Calculated properties

FexZr1−xPt3 (x = 0.25) (Pm-3m), random solid solution / r²SCAN / mean atomic volume 15.9 Å3/atom